Calculations on Bi2FeO5 (space group P21) with r²SCAN+U+rVV10 yield a formation energy of -1.4 eV per atom. With r²SCAN+rVV10, we obtain for TlRbGe2Te3 (space group #198) a density of 5.71 g/cm³, an energy above competing phases of 88 meV/atom and a cohesive energy of 3.02 eV/atom. Calculations on Nb2InSn (space group C2/m) with r2SCAN yield a density of 8.50 g/cm³, an energy above competing phases of 37 meV/atom, a cohesive energy of 4.77 eV/atom and a states at Fermi level of 0.48 per eV per atom. Calculations on LaV2Cu2 (space group P-3m1) with r2SCAN yield a density of 6.82 g/cm³, an energy above competing phases of 22 meV/atom, a cohesive energy of 4.31 eV/atom and a states at Fermi level of 0.76 per eV per atom. Calculations on Al12Fe (space group #204) with r2SCAN yield a magnetic moment of 0.0 μB per atom. Calculations on Hg2Ag2Sr3P4 (space group #164) with r²SCAN+rVV10 yield a volume of 23 Å³ per atom. Calculations on Ni2TiAs2 (space group #164) with r²SCAN+rVV10 (remark: the magnetic order is undecided) yield a magnetic moment of 0.1 μB per atom. With r²SCAN+rVV10, we obtain for HfZn3S5 (space group #156) a formation energy of -1.2 eV per atom. With r2SCAN, we obtain for TaAu2 (space group P6/mmm) a formation energy of -0.1 eV per atom. With HSE06, we obtain for ZrMgYN3 (space group #12) a computed least direct gap of 2.06 eV and a computed band gap with spin-orbit coupling of 1.59 eV. With r²SCAN+rVV10, we obtain for NbS3-HP a formation energy of -1.0 eV per atom. Calculations on RuNi2Mg2Li3O8 (space group #35) with r²SCAN+U yield a density of 4.79 g/cm³ and an energy above competing phases of 31 meV/atom.